- monoclinic Mo<sub>2</sub>CrO<sub>8</sub> (space group C2/m, No. 12): r²SCAN+U density 3.89 g cm⁻³